Simulation summary

crystal	symmetry	method	shear modulus [GPa]	Young's modulus [GPa]
N4OSc5	#87	DFT-r2SCAN	162	387
Ge2Ir3Lu	#74	DFT (LDA)	87	230